Calculated properties

Within rev-vdW-DF2, a (100)-oriented IrNb surface (Pmma) (film thickness 6.8 Å) is found to have a calculated energy band gap of 0.0 eV. As measured, bulk IrNb (phase not stated) has a band gap of 0 eV (a metal, no gap). A V_Sn⁰ center (site 2 of 4) in Sn₄GeSi₉ (Cm) (42-atom supercell) was studied in PBEsol, where its N(E) within ~0.4 eV of E_F equals 0.183 states/eV per atom. a (110)-oriented In₂GeTe surface (I-42d) (film thickness 4.5 Å) was studied in LDA, where its electron affinity χ equals 3.8 eV. MgLaZnIn (F-43m) was studied in r²SCAN, where its volume per atom equals 25 Å³/atom. In₄Rb₄Po₃Te (Cm) was studied in PET-MAD-S 1.6 (machine-learned potential), where its formation energy from the elements equals -0.8 eV atom⁻¹. Within HSE06, a (001)-oriented Sn₃InAg surface (C2/m) (film thickness 17.4 Å) is found to have a N(E) within ~0.2 eV of E_F of 0.384 states/eV per atom. In₃Y₄Mg (I4/mmm) was studied in PET-MAD-S 1.6 (machine-learned potential), where its elastic constant C44 equals 43.93 GPa, its ν_H equals 0.318, its v_L (polycrystal) equals 3.803 km s⁻¹, its v_t (polycrystal) equals 1.966 km s⁻¹ and its θ_D from the mean sound velocity equals 219.5 K. Within LDA, NiMo₂Ti₃ (P4/mmm) (remark: doubtful: it includes the strain energy of another functional's geometry) is found to have a formation energy from the elements of -0.2 eV atom⁻¹. BiLaCs₂Se₄ (P2/m) was studied in HSE06, where its formation energy from the elements equals -1.4 eV atom⁻¹. Within PBEsol, Pt₈Fe (I4/mmm) is found to have a volume per atom of 15 Å³/atom. A Bi_Zr center in ordered BaZr₀.₅Ti₀.₅O₃ (P4mm) (1 out of 4) was studied in PBEsol (remark: doubtful), where its total magnetization of the cell equals 0.333 μ_B and its maximum local spin moment equals 0.055 μ_B. Lu₅Ge₃C (P6₃/mcm) was studied in BEEF-vdW, where its N(E) within ~0.4 eV of E_F equals 0.505 states/eV per atom. Fe2Si3Ge5As3P5 (P1) was studied in r²SCAN, where its energy at which optical absorption first reaches 10 per micrometre equals 1.892 eV, its reflectivity R(λ = 589 nm) equals 46.79 %, its refractive index at 589 nm equals 5.187, its optical extinction coefficient at a wavelength of 589 nm equals 0.844, its refractive index at 193 nm equals 1.499 and its optical extinction coefficient at a wavelength of 193 nm equals 3.030. An In_Ga⁰ center in GaIn₃La₃ (P-1) (28-atom supercell) was studied in r²SCAN+SOC, where its N(E) within ~0.4 eV of E_F equals 0.780 states/eV per atom. Within r²SCAN, a (100)-oriented Ga₂PtIrBa surface (P4/nmm) (film thickness 10.9 Å) is found to have a γ_surf of 1.1 J m⁻². Within HISS, a (110)-oriented Ag₃PTe₄ surface (Pmn2₁) (film thickness 11.3 Å) (remark: doubtful: it includes the strain energy of another functional's geometry) is found to have a γ_surf of 0.1 J m⁻².